DFT results

We ran DFT-r2SCAN on an O atom (bonded to 2 In and 2 Zn; 3.69 Å from the defect) at an O vacancy holding two H (charge +2; as one H on metal and a hydroxyl; the missing O was bonded to 3 In; nearest metals In at 1.9 Å, In at 2.1 Å, In at 2.3 Å, In at 3.1 Å and Ga at 3.3 Å) in amorphous In-Ga-Zn-O (In:Ga:Zn = 2:1:1) (remark: not checked against measurements; a learned potential made the glass; without the cell's charged background, about 0.2 eV higher per unit of positive charge; with the core hole its sign may differ) and found that its initial-state contribution to the O 1s binding energy shift from the average over O atoms in the defect-free film is 0.52 eV and its initial-state contribution to the O 1s binding energy shift, referenced to the same atom with no defect present is -0.03 eV.